First-principles data

At the r2SCAN on HSE06 geometries level, Y on Hf's site in monoclinic HfO2 [P21/c] (charge 0, spin 1/2, about C1 symmetry, nucleus: O with 2 Hf at 2.14 to 2.16 Å and 1 Y at 2.37 Å, with the most spin) (remark: a lower, rearranged state exists) shows a quadrupole coupling eQVzz/h of ¹⁷O of -11.3 MHz and a net spin on the atom (in its Voronoi cell) of 0.642 electrons.

According to r2SCAN on HSE06 geometries, the v_O-N_O complex in rutile GeO₂ [P4₂/mnm] (charge +2, spin 1/2, about C2v symmetry, nucleus: O with 3 Ge at 1.87 to 1.93 Å, 2.77 Å from the atom with the most spin, mean of 4 alike) has a quadrupole coupling eQVzz/h of ¹⁷O of 7.41 MHz and a net spin on the atom (in its Voronoi cell) of 0.009 electrons.

According to r2SCAN on HSE06 geometries, the point defect Auᵢ in quartz (SiO₂) [P3₂21] (charge 0, spin 1/2, about C1 symmetry, nucleus: O with 2 Si at 1.61 to 1.71 Å, 2.51 Å from the atom with the most spin) (remark: this charge is never the stable one) has a quadrupole coupling eQVzz/h of ¹⁷O of -4.53 MHz and a net spin on the atom (in its Voronoi cell) of 0.153 electrons.

At the r2SCAN on HSE06 geometries level, the v_Al-Ge_Al complex in corundum (Al₂O₃) (charge -1, spin 1/2, about C1 symmetry, nucleus: O with 3 Al at 1.87 to 1.99 Å, with the most spin) shows a quadrupole coupling eQVzz/h of ¹⁷O of -11.1 MHz and a net spin on the atom (in its Voronoi cell) of 0.704 electrons.

At the DD-PBE0 on HSE06 geometries level, the point defect F_O in hafnon (HfSiO₄) (charge 0, spin 1/2, about Cs symmetry, nucleus: O with 1 Si at 1.65 Å and 2 Hf at 2.15 to 2.18 Å, 2.65 Å from the atom with the most spin) (remark: this charge is never the stable one; the sign means little, as η is near 1) shows a quadrupole coupling eQVzz/h of ¹⁷O of -2.72 MHz.

At the HSE06 level, the point defect N_O in anatase TiO₂ (charge 0, spin 1/2, about C2v symmetry, nucleus: O with 3 Ti at 1.92 to 1.99 Å, 3.12 Å from the atom with the most spin, mean of 2 alike) (remark: this charge is never the stable one; the sign means little, as η is near 1) shows a quadrupole coupling eQVzz/h of ¹⁷O of -1.19 MHz and a field-gradient asymmetry η of 0.97.

At the r2SCAN on HSE06 geometries level, the point defect Mn_Ga in beta-Ga₂O₃ (charge 0, spin 2, on the Ga site with 6 O at a mean 2.00 Å, about C1 symmetry, nucleus: O with 3 Ga at 1.84 to 2.03 Å and 1 Mn at 2.21 Å, 2.21 Å from the atom with the most spin) (remark: the sign means little, as η is near 1) shows a quadrupole coupling eQVzz/h of ¹⁷O of 2.95 MHz.

At the DD-PBE0 on HSE06 geometries level, Ga on Zn's site next to N on O's site in InGaZnO4 [P2/m] (Ga and Zn ordered in rows, charge +1, spin 1/2, on the O site with 2 Ga and 2 Zn at a mean 2.03 Å, about Cs symmetry, nucleus: O with 2 Ga at 1.89 to 2.17 Å and 2 Zn at 1.96 to 1.99 Å, 2.79 Å from the atom with the most spin, mean of 2 alike) (remark: the sign means little, as η is near 1) shows a quadrupole coupling eQVzz/h of ¹⁷O of 2.54 MHz.

According to r2SCAN on HSE06 geometries, As on O's site in monoclinic ZrO2 [P21/c] (charge +2, spin 1/2, on the O site with 3 Zr at a mean 2.09 Å, about C1 symmetry, nucleus: O with 4 Zr at 2.05 to 2.34 Å, 2.57 Å from the atom with the most spin) (remark: this charge is never the stable one) has a quadrupole coupling eQVzz/h of ¹⁷O of -1.27 MHz and a net spin on the atom (in its Voronoi cell) of 0.027 electrons.

At the r2SCAN on HSE06 geometries level, the v_Ga-O_N complex in GaN (charge 0, spin 1, about Cs symmetry, nucleus: O with 3 Ga at 1.90 to 1.91 Å, part of the defect, 3.61 Å from the atom with the most spin) (remark: the ground state is unsure) shows a quadrupole coupling eQVzz/h of ¹⁷O of 5.61 MHz and a net spin on the atom (in its Voronoi cell) of 0.002 electrons.

According to r2SCAN on HSE06 geometries, the point defect Oᵢ in HfZrO₄ [Pc] (polar orthorhombic phase, Hf and Zr in alternate (001) planes, charge -1, spin 1/2, about C1 symmetry, nucleus: O with 1 Zr at 2.05 Å and 2 Hf at 2.05 to 2.19 Å, 2.37 Å from the atom with the most spin) (remark: this charge is never the stable one) has a quadrupole coupling eQVzz/h of ¹⁷O of 1.01 MHz and a net spin on the atom (in its Voronoi cell) of 0.020 electrons.

According to r2SCAN on HSE06 geometries, N on O's site next to N on O's site in bixbyite In2O3 [Ia-3] (charge +1, spin 1/2, about C2 symmetry, nucleus: O with 4 In at 2.16 to 2.22 Å, 3.44 Å from the atom with the most spin, mean of 2 alike) has a quadrupole coupling eQVzz/h of ¹⁷O of 1.36 MHz and a net spin on the atom (in its Voronoi cell) of -0.002 electrons.

According to r2SCAN on HSE06 geometries, Se on O's site in wurtzite ZnO [P63mc] (charge +1, spin 1/2, about C1 symmetry, nucleus: O with 4 Zn at 1.95 to 1.99 Å, 3.27 Å from the atom with the most spin) has a quadrupole coupling eQVzz/h of ¹⁷O of 0.65 MHz and a net spin on the atom (in its Voronoi cell) of 0.065 electrons.